a-Al2O3 with an OH site density of 7.2 sites/nm², reaction MoCl5 → MoCl4* + Cl* at a full inhibitor layer of butylphosphonic acid (bound by BuPO3H2 + OH* → PC4H10O3* + H2O; 5.4 per nm²), less one molecule per cell,, slab cell with a surface area of 1.11 nm² | r2SCAN+rVV10 (remark: an unconfirmed saddle; one patch of a glass that a learned potential made; the reference layer relaxed to a lower form; the slab has a lower form) | d(Mo–O) of the reacting pair at the TS: 2.03 angstrom | d(Cl–Al) of the reacting pair at the TS: 2.21 angstrom | d(Mo–Cl) of the reacting pair at the TS: 3.08 angstrom | d(O–Al) of the reacting pair at the TS: 2.54 angstrom